* rutile germanium oxide [P4₂/mnm], defect pair of arsenic incorporated on the germanium sublattice and nitrogen incorporated on the oxygen sublattice, charge +1, spin 1/2, about Cs symmetry, nucleus: Ge with 5 O at 1.86 to 1.88 Å and 1 N at 1.97 Å, 1.97 Å from the atom with the most spin: r²SCAN on HSE06 geometries quadrupole coupling eQVzz/h of ⁷³Ge -10.6 MHz, net spin on the atom (in its Voronoi cell) -0.009 electrons